Relaxed structures from a DFT study of CH3OH adsorbed on Ru(0001) precovered with 1.3 cod per nm²

They can include metastable forms and reference structures, such as a clean host or a free molecule. Learned potentials proposed many of the starting structures, and made any amorphous part.

A slab (C17H28ORu100), relaxed in rev-vdW-DF2 with the first 50 atoms held:
146
Lattice="13.5531 0 0 -6.7765 11.7373 0 0 0 25" pbc="T T F"
Ru 0 1.565 6
Ru 2.711 1.565 6
Ru 5.421 1.565 6
Ru 8.132 1.565 6
Ru 10.842 1.565 6
Ru -1.355 3.912 6
Ru 1.355 3.912 6
Ru 4.066 3.912 6
Ru 6.777 3.912 6
Ru 9.487 3.912 6
Ru -2.711 6.26 6
Ru 0 6.26 6
Ru 2.711 6.26 6
Ru 5.421 6.26 6
Ru 8.132 6.26 6
Ru -4.066 8.607 6
Ru -1.355 8.607 6
Ru 1.355 8.607 6
Ru 4.066 8.607 6
Ru 6.776 8.607 6
Ru -5.421 10.955 6
Ru -2.711 10.955 6
Ru 0 10.955 6
Ru 2.711 10.955 6
Ru 5.421 10.955 6
Ru 1.355 0.782 8.138
Ru 4.066 0.782 8.138
Ru 6.777 0.782 8.138
Ru 9.487 0.782 8.138
Ru 12.198 0.782 8.138
Ru 0 3.13 8.138
Ru 2.711 3.13 8.138
Ru 5.421 3.13 8.138
Ru 8.132 3.13 8.138
Ru 10.843 3.13 8.138
Ru -1.355 5.477 8.138
Ru 1.355 5.477 8.138
Ru 4.066 5.477 8.138
Ru 6.777 5.477 8.138
Ru 9.487 5.477 8.138
Ru -2.711 7.825 8.138
Ru 0 7.825 8.138
Ru 2.711 7.825 8.138
Ru 5.421 7.825 8.138
Ru 8.132 7.825 8.138
Ru -4.066 10.172 8.138
Ru -1.355 10.172 8.138
Ru 1.355 10.172 8.138
Ru 4.066 10.172 8.138
Ru 6.777 10.172 8.138
Ru 0.006 1.573 10.278
Ru 2.703 1.583 10.261
Ru 5.407 1.581 10.258
Ru 8.14 1.562 10.272
Ru 10.846 1.566 10.267
Ru -1.361 3.922 10.28
Ru 1.375 3.907 10.264
Ru 4.051 3.905 10.284
Ru 6.776 3.914 10.274
Ru 9.485 3.913 10.272
Ru -2.717 6.257 10.265
Ru -0.014 6.273 10.271
Ru 2.712 6.256 10.265
Ru 5.43 6.262 10.269
Ru 8.133 6.26 10.268
Ru -4.07 8.61 10.27
Ru -1.346 8.622 10.281
Ru 1.36 8.628 10.263
Ru 4.065 8.613 10.261
Ru 6.777 8.609 10.276
Ru 0.02 10.946 10.257
Ru 2.69 10.95 10.273
Ru -5.421 10.957 10.269
Ru -2.71 10.953 10.261
Ru 5.419 10.956 10.264
Ru 4.081 0.796 12.342
Ru 6.764 0.783 12.325
Ru 12.198 0.784 12.326
Ru -0.064 3.129 12.325
Ru 5.475 3.127 12.319
Ru 10.875 3.125 12.32
Ru -1.391 5.495 12.329
Ru 1.32 5.454 12.335
Ru 6.786 5.495 12.333
Ru 9.494 5.493 12.327
Ru -2.725 7.827 12.329
Ru 2.766 7.844 12.339
Ru 5.455 7.817 12.321
Ru 8.133 7.831 12.339
Ru -4.051 10.13 12.323
Ru -1.426 10.171 12.322
Ru 4.143 10.165 12.326
Ru 6.762 10.178 12.331
Ru 1.306 0.791 12.376
Ru 9.531 0.776 12.363
Ru 8.133 3.148 12.36
Ru 4.096 5.486 12.36
Ru -0.048 7.834 12.366
Ru 2.712 3.136 12.831
Ru 1.364 10.168 12.824
H 1.612 0.599 14.222
H 3.876 0.599 14.164
H 6.953 0.916 14.186
H 9.218 0.88 14.238
H 1.465 5.578 14.187
H 0.281 7.696 14.235
H 2.593 7.664 14.166
C 3.469 1.697 14.323
C 1.879 4.493 14.337
H 3.769 5.54 14.278
C 2.168 8.755 14.316
C 0.567 11.564 14.329
C 2.021 1.685 14.378
C 3.327 4.493 14.442
C 0.721 8.757 14.399
C 2.016 11.554 14.402
H 7.361 4.036 14.564
O 7.964 3.265 14.713
H -0.079 3.912 14.924
H 5.399 2.253 15.021
H 4.114 9.321 14.955
H -1.375 10.955 14.954
H 9.498 4.649 15.134
C 0.947 3.807 15.323
C 3.081 9.421 15.334
C -0.342 10.883 15.339
C 4.358 2.345 15.374
H 9.859 2.925 15.431
C 1.255 2.318 15.536
C 9.085 3.7 15.515
C 4.043 3.828 15.612
C -0.012 9.402 15.571
C 2.768 10.907 15.561
H 0.309 1.771 15.67
H -0.948 8.85 15.749
H 3.713 11.451 15.714
H 4.981 4.372 15.807
H 4.299 1.772 16.322
H 0.957 4.352 16.289
H 3.048 8.861 16.291
H -0.327 11.444 16.296
H 1.841 2.169 16.461
H 3.42 3.954 16.515
H 0.606 9.277 16.478
H 2.171 11.046 16.48
H 8.765 3.809 16.563

A slab (C17H28ORu100), relaxed in rev-vdW-DF2 with the first 50 atoms held:
146
Lattice="13.5531 0 0 -6.7765 11.7373 0 0 0 25" pbc="T T F"
Ru 0 1.565 6
Ru 2.711 1.565 6
Ru 5.421 1.565 6
Ru 8.132 1.565 6
Ru 10.842 1.565 6
Ru -1.355 3.912 6
Ru 1.355 3.912 6
Ru 4.066 3.912 6
Ru 6.777 3.912 6
Ru 9.487 3.912 6
Ru -2.711 6.26 6
Ru 0 6.26 6
Ru 2.711 6.26 6
Ru 5.421 6.26 6
Ru 8.132 6.26 6
Ru -4.066 8.607 6
Ru -1.355 8.607 6
Ru 1.355 8.607 6
Ru 4.066 8.607 6
Ru 6.776 8.607 6
Ru -5.421 10.955 6
Ru -2.711 10.955 6
Ru 0 10.955 6
Ru 2.711 10.955 6
Ru 5.421 10.955 6
Ru 1.355 0.782 8.138
Ru 4.066 0.782 8.138
Ru 6.777 0.782 8.138
Ru 9.487 0.782 8.138
Ru 12.198 0.782 8.138
Ru 0 3.13 8.138
Ru 2.711 3.13 8.138
Ru 5.421 3.13 8.138
Ru 8.132 3.13 8.138
Ru 10.843 3.13 8.138
Ru -1.355 5.477 8.138
Ru 1.355 5.477 8.138
Ru 4.066 5.477 8.138
Ru 6.777 5.477 8.138
Ru 9.487 5.477 8.138
Ru -2.711 7.825 8.138
Ru 0 7.825 8.138
Ru 2.711 7.825 8.138
Ru 5.421 7.825 8.138
Ru 8.132 7.825 8.138
Ru -4.066 10.172 8.138
Ru -1.355 10.172 8.138
Ru 1.355 10.172 8.138
Ru 4.066 10.172 8.138
Ru 6.777 10.172 8.138
Ru 1.365 3.915 10.244
Ru -0.005 1.573 10.28
Ru 2.71 1.558 10.267
Ru 5.425 1.577 10.271
Ru 8.155 1.558 10.264
Ru 10.82 1.558 10.271
Ru -1.341 3.92 10.281
Ru 4.061 3.924 10.258
Ru 6.759 3.924 10.254
Ru 9.494 3.913 10.264
Ru -2.712 6.26 10.273
Ru 0.01 6.261 10.284
Ru 2.706 6.254 10.28
Ru 5.415 6.261 10.289
Ru 8.138 6.26 10.265
Ru -4.066 8.612 10.282
Ru -1.354 8.608 10.277
Ru 1.35 8.616 10.282
Ru 4.072 8.61 10.266
Ru 6.776 8.607 10.28
Ru -5.414 10.956 10.275
Ru -2.711 10.955 10.264
Ru 0.005 10.967 10.278
Ru 2.715 10.981 10.262
Ru 5.42 10.967 10.267
Ru 1.341 0.756 12.327
Ru 4.094 0.775 12.327
Ru 6.709 0.784 12.325
Ru 12.273 0.781 12.328
Ru 0.019 3.131 12.347
Ru 2.733 3.104 12.326
Ru 5.41 3.123 12.307
Ru -1.389 5.484 12.314
Ru 6.83 5.472 12.319
Ru 9.482 5.489 12.321
Ru 2.69 7.828 12.313
Ru 5.458 7.837 12.338
Ru 8.122 7.821 12.332
Ru -0.011 7.854 12.323
Ru -4.071 10.199 12.333
Ru -1.36 10.191 12.322
Ru 6.808 10.177 12.329
Ru 10.87 3.141 12.371
Ru 8.108 3.155 12.353
Ru -2.704 7.832 12.373
Ru 1.308 10.198 12.37
Ru 4.128 10.193 12.351
Ru 1.34 5.501 12.469
Ru 4.103 5.516 12.481
Ru 9.494 0.789 12.825
H 2.799 2.687 14.213
H 8.291 3.297 14.194
H 10.559 3.254 14.245
H 3.938 10.027 14.177
H 1.609 10.07 14.233
C 8.687 2.195 14.324
C 1.27 4.319 14.321
H 2.599 8.127 14.261
C 3.51 11.119 14.321
C 10.137 2.183 14.401
H 0.349 3.661 14.353
C 4.167 6.571 14.399
H 5.075 7.228 14.442
C 2.061 11.128 14.397
C 4.494 5.185 14.605
C 0.934 5.694 14.602
H 5.576 5.015 14.719
H -0.147 5.856 14.726
H -3.553 7.087 14.667
O -2.744 7.65 14.667
H 6.741 1.611 14.948
C 2.437 3.538 14.897
C 2.981 7.323 14.973
H 5.453 11.685 14.966
H -3.864 9.366 15.167
C 11.195 0.049 15.343
C 7.773 1.52 15.334
H -2.088 9.46 15.358
C 3.697 4.207 15.454
C 1.729 6.622 15.506
C -2.966 8.816 15.493
C 8.097 0.038 15.565
C 10.881 1.535 15.566
H 11.824 2.081 15.728
H 2.018 2.897 15.702
H 4.378 3.372 15.695
H 0.381 11.225 15.734
H 1.042 7.438 15.794
H 3.376 7.97 15.785
H 7.797 2.08 16.291
H 4.382 11.228 16.301
H 3.46 4.681 16.423
H 1.973 6.099 16.448
H 10.278 1.675 16.48
H -3.058 8.507 16.546
H 1.93 11.646 16.477

A slab (C17H28ORu100), relaxed in rev-vdW-DF2 with the first 50 atoms held:
146
Lattice="13.5531 0 0 -6.7765 11.7373 0 0 0 25" pbc="T T F"
Ru 0 1.565 6
Ru 2.711 1.565 6
Ru 5.421 1.565 6
Ru 8.132 1.565 6
Ru 10.842 1.565 6
Ru -1.355 3.912 6
Ru 1.355 3.912 6
Ru 4.066 3.912 6
Ru 6.777 3.912 6
Ru 9.487 3.912 6
Ru -2.711 6.26 6
Ru 0 6.26 6
Ru 2.711 6.26 6
Ru 5.421 6.26 6
Ru 8.132 6.26 6
Ru -4.066 8.607 6
Ru -1.355 8.607 6
Ru 1.355 8.607 6
Ru 4.066 8.607 6
Ru 6.776 8.607 6
Ru -5.421 10.955 6
Ru -2.711 10.955 6
Ru 0 10.955 6
Ru 2.711 10.955 6
Ru 5.421 10.955 6
Ru 1.355 0.782 8.138
Ru 4.066 0.782 8.138
Ru 6.777 0.782 8.138
Ru 9.487 0.782 8.138
Ru 12.198 0.782 8.138
Ru 0 3.13 8.138
Ru 2.711 3.13 8.138
Ru 5.421 3.13 8.138
Ru 8.132 3.13 8.138
Ru 10.843 3.13 8.138
Ru -1.355 5.477 8.138
Ru 1.355 5.477 8.138
Ru 4.066 5.477 8.138
Ru 6.777 5.477 8.138
Ru 9.487 5.477 8.138
Ru -2.711 7.825 8.138
Ru 0 7.825 8.138
Ru 2.711 7.825 8.138
Ru 5.421 7.825 8.138
Ru 8.132 7.825 8.138
Ru -4.066 10.172 8.138
Ru -1.355 10.172 8.138
Ru 1.355 10.172 8.138
Ru 4.066 10.172 8.138
Ru 6.777 10.172 8.138
Ru 0.014 1.577 10.283
Ru 2.712 1.582 10.265
Ru 5.419 1.571 10.264
Ru 8.125 1.571 10.269
Ru 10.841 1.563 10.262
Ru -1.354 3.914 10.267
Ru 1.37 3.908 10.272
Ru 4.045 3.901 10.277
Ru 6.782 3.924 10.285
Ru 9.493 3.913 10.27
Ru -2.714 6.264 10.274
Ru -0.011 6.268 10.258
Ru 2.711 6.265 10.275
Ru 5.433 6.257 10.269
Ru 8.135 6.256 10.257
Ru -4.061 8.61 10.27
Ru -1.352 8.611 10.275
Ru 1.36 8.614 10.266
Ru 4.06 8.628 10.264
Ru 6.773 8.62 10.274
Ru -2.711 10.949 10.26
Ru 5.399 10.943 10.266
Ru -5.423 10.961 10.274
Ru 0.002 10.963 10.261
Ru 2.732 10.951 10.264
Ru 6.77 0.773 12.309
Ru 9.468 0.792 12.348
Ru -0.063 3.129 12.324
Ru 5.481 3.131 12.325
Ru 10.88 3.159 12.313
Ru 4.11 5.436 12.349
Ru -1.381 5.487 12.327
Ru 6.791 5.504 12.331
Ru 9.498 5.49 12.328
Ru -2.705 7.835 12.337
Ru -0.017 7.817 12.321
Ru 5.477 7.824 12.35
Ru 8.161 7.82 12.327
Ru -4.077 10.13 12.326
Ru -1.336 10.182 12.327
Ru 1.289 10.162 12.323
Ru 6.852 10.171 12.326
Ru 1.338 0.798 12.375
Ru 4.122 0.778 12.36
Ru 12.211 0.785 12.357
Ru 8.132 3.123 12.362
Ru 1.33 5.501 12.353
Ru 2.668 7.861 12.357
Ru 2.729 3.134 12.826
Ru 4.074 10.17 12.829
H 1.63 0.623 14.221
H 3.908 0.572 14.182
H 9.628 0.915 14.191
H 3.819 5.518 14.248
H 1.52 5.611 14.208
H 5.268 7.646 14.179
H 2.964 7.691 14.211
H 11.906 0.865 14.26
C 3.508 1.68 14.321
C 1.912 4.514 14.336
C 4.852 8.742 14.323
C 3.252 11.556 14.33
C 2.06 1.702 14.381
C 3.361 4.476 14.425
C 3.403 8.755 14.386
C 4.7 11.544 14.424
H 7.373 4.054 14.552
O 7.965 3.276 14.711
H -0.042 3.921 14.927
H 1.296 10.966 14.922
H 5.446 2.224 15.005
H 6.789 9.309 14.981
H 9.523 4.635 15.128
C 0.986 3.828 15.326
C 2.323 10.875 15.322
C 4.406 2.331 15.36
C 5.754 9.402 15.354
C 1.314 2.345 15.549
H 9.842 2.909 15.459
C 9.084 3.701 15.518
C 2.647 9.392 15.55
C 4.092 3.817 15.592
C 5.429 10.883 15.591
H 0.374 1.797 15.718
H 1.707 8.84 15.704
H 5.033 4.362 15.77
H 6.368 11.425 15.782
H 4.346 1.764 16.311
H 0.992 4.38 16.288
H 5.716 8.833 16.305
H 2.328 11.43 16.282
H 1.919 2.211 16.463
H 3.481 3.95 16.502
H 3.246 9.258 16.468
H 4.811 11.007 16.498
H 8.757 3.833 16.562

A slab (C17H28ORu100), relaxed in rev-vdW-DF2 with the first 50 atoms held:
146
Lattice="13.5531 0 0 -6.7765 11.7373 0 0 0 25" pbc="T T F"
Ru 0 1.565 6
Ru 2.711 1.565 6
Ru 5.421 1.565 6
Ru 8.132 1.565 6
Ru 10.842 1.565 6
Ru -1.355 3.912 6
Ru 1.355 3.912 6
Ru 4.066 3.912 6
Ru 6.777 3.912 6
Ru 9.487 3.912 6
Ru -2.711 6.26 6
Ru 0 6.26 6
Ru 2.711 6.26 6
Ru 5.421 6.26 6
Ru 8.132 6.26 6
Ru -4.066 8.607 6
Ru -1.355 8.607 6
Ru 1.355 8.607 6
Ru 4.066 8.607 6
Ru 6.776 8.607 6
Ru -5.421 10.955 6
Ru -2.711 10.955 6
Ru 0 10.955 6
Ru 2.711 10.955 6
Ru 5.421 10.955 6
Ru 1.355 0.782 8.138
Ru 4.066 0.782 8.138
Ru 6.777 0.782 8.138
Ru 9.487 0.782 8.138
Ru 12.198 0.782 8.138
Ru 0 3.13 8.138
Ru 2.711 3.13 8.138
Ru 5.421 3.13 8.138
Ru 8.132 3.13 8.138
Ru 10.843 3.13 8.138
Ru -1.355 5.477 8.138
Ru 1.355 5.477 8.138
Ru 4.066 5.477 8.138
Ru 6.777 5.477 8.138
Ru 9.487 5.477 8.138
Ru -2.711 7.825 8.138
Ru 0 7.825 8.138
Ru 2.711 7.825 8.138
Ru 5.421 7.825 8.138
Ru 8.132 7.825 8.138
Ru -4.066 10.172 8.138
Ru -1.355 10.172 8.138
Ru 1.355 10.172 8.138
Ru 4.066 10.172 8.138
Ru 6.777 10.172 8.138
Ru 1.365 3.914 10.243
Ru -0.005 1.571 10.29
Ru 2.712 1.558 10.274
Ru 5.425 1.574 10.271
Ru 8.156 1.56 10.262
Ru 10.821 1.555 10.272
Ru -1.34 3.915 10.282
Ru 4.061 3.925 10.258
Ru 6.761 3.924 10.253
Ru 9.493 3.912 10.268
Ru -2.713 6.258 10.27
Ru 0.012 6.26 10.288
Ru 2.705 6.255 10.279
Ru 5.417 6.26 10.288
Ru 8.137 6.258 10.269
Ru -4.067 8.612 10.276
Ru -1.354 8.605 10.27
Ru 1.35 8.615 10.277
Ru 4.072 8.611 10.269
Ru 6.778 8.608 10.278
Ru -5.418 10.953 10.278
Ru -2.712 10.955 10.263
Ru 0.005 10.966 10.273
Ru 2.711 10.98 10.264
Ru 5.42 10.969 10.267
Ru 4.113 0.78 12.315
Ru 6.714 0.785 12.321
Ru 12.255 0.774 12.328
Ru 0.01 3.142 12.343
Ru 2.745 3.12 12.323
Ru 5.415 3.124 12.305
Ru -1.395 5.501 12.32
Ru 6.827 5.471 12.316
Ru 9.495 5.507 12.329
Ru -2.707 7.825 12.336
Ru 2.69 7.829 12.311
Ru 5.457 7.838 12.338
Ru 8.14 7.823 12.339
Ru -0.036 7.852 12.328
Ru -4.053 10.152 12.329
Ru -1.377 10.172 12.328
Ru 6.788 10.169 12.325
Ru 1.36 0.753 12.362
Ru 10.871 3.138 12.368
Ru 8.107 3.155 12.356
Ru 1.298 10.195 12.368
Ru 4.123 10.196 12.358
Ru 1.342 5.502 12.464
Ru 4.106 5.515 12.479
Ru 9.5 0.787 12.829
H 2.841 2.705 14.201
H 8.308 3.304 14.196
H 2.574 8.133 14.248
H 3.878 10.024 14.189
H 1.547 10.056 14.221
C 8.689 2.196 14.327
H 10.572 3.232 14.251
C 1.283 4.311 14.313
C 3.45 11.108 14.343
C 10.138 2.168 14.407
H 0.369 3.644 14.351
C 4.163 6.591 14.388
H 5.067 7.255 14.433
C 1.999 11.121 14.377
C 4.502 5.208 14.601
C 0.939 5.684 14.595
H -6.259 11.726 14.56
O 1.257 0.624 14.721
H 5.585 5.048 14.719
H -0.144 5.835 14.719
C 2.46 3.544 14.889
H 6.73 1.679 14.963
C 2.97 7.332 14.959
H -4.283 10.682 15.04
H 5.348 11.525 15.183
C 7.761 1.535 15.334
C 11.075 0.004 15.434
H 3.206 0.547 15.375
C 8.019 0.034 15.533
C 3.709 4.229 15.451
C 1.726 6.621 15.497
C -4.484 11.681 15.464
C 10.882 1.524 15.573
H 11.869 2.006 15.662
H 2.043 2.896 15.686
H 4.398 3.402 15.7
H 0.277 11.253 15.653
H 1.032 7.431 15.783
H 3.359 7.987 15.768
H 7.822 2.074 16.301
H 3.461 4.703 16.418
H 1.975 6.104 16.44
H 4.1 11.231 16.398
H 10.334 1.761 16.504
H -4.784 11.596 16.521
H 1.813 11.596 16.463
